DFT results

1. IrRhW$_{2}$ [#51], 2/2 superlattice: r2SCAN meta-GGA volume 15 Å³/atom
2. AgCuAlGaSe2Te2 [C2], 1 + 1 superlattice: HSE06 hybrid DFT volume 26 Å³/atom
3. AlMoNbW [#123], 2/2 superlattice: HSE06 hybrid DFT volume 16 Å³/atom
4. TaNbTe4 [P3m1], 4 + 4 superlattice: rVV10 volume 28 Å³/atom